Si3≡Si• dangling bond near the HfO2/Si(001) interface, 0.7 Å into the Si from interface 2, the lower (001) face of Si against HfO2, total charge 0, reaction: Si-H + H2O → Si-OH + H2 | r²SCAN (remark: one path at one site in one model; an end point may not be fully relaxed; more than one step, with one saddle converged; not checked against measurements) | transition state (TS) energy with the non-interacting neutral passivated defect and H2O gas molecule as the reference 0.02 eV